FeCoAs2 [Pmn21] / GGA-PBEsol / lowest ω<sub>opt</sub>(Γ) (< 0 if imaginary) 130.3 cm⁻¹